Simulation summary

CHCCHC* → 2 CHC* on Ru(10-11)
functional: harmonic transition-state theory on RPBE//rev-vdW-DF2
decadic logarithm of the forward rate coefficient in s⁻¹ at 200 °C: 3.7
decadic logarithm of the forward rate coefficient in s⁻¹ at 300 °C: 5.4
decadic logarithm of the forward rate coefficient in s⁻¹ at 400 °C: 6.7
log10 of the reverse rate constant in s⁻¹ at 300 °C, per site at unit coverages: 2.2